Simulation summary

Al at the Σ3 symmetric tilt boundary with (111) boundary plane and [1-10] tilt axis in fcc Cu, one segregated atom for every 0.66 nm² of boundary / RPBE (remark: the same calculation in r2SCAN missed its lab check) / impurity segregation energy from substitutional solution in bulk copper, energetically most favourable site (negative if bound) 0.00 eV